Compound & Symmetry & Theory & Remark & Energy relative to the composition-weighted average of FeCoB and MnCoB in their Fmmm forms [meV/atom] \\
\hline
Co4FeMn3B4 & #38 & PBE & doubtful: it includes the strain energy of another functional's geometry & -4.290 \\